Calculated properties

At the PBEsol level, monoclinic zinc tungstate (remark: doubtful: it includes the strain energy of another functional's geometry) shows a formation energy of -2.04 eV/atom. As measured, ZnWO4 (P2/c) has a formation enthalpy of -294.6 kcal/mol (sanmartinite, 298 K).
At the PET-OMat-S (machine-learned potential) level, orthorhombic ZrTa₂W₂C₅ (zirconium tantalum tungsten carbide) in Imm2 shows a formation energy of -0.36 eV/atom.
According to PBE, trigonal Ge₂O₈SiZr in P3 has a formation energy of -2.17 eV/atom.
According to PBE, MoWO5 in Amm2 (remark: doubtful: it includes the strain energy of another functional's geometry) has a formation energy of -2.02 eV/atom.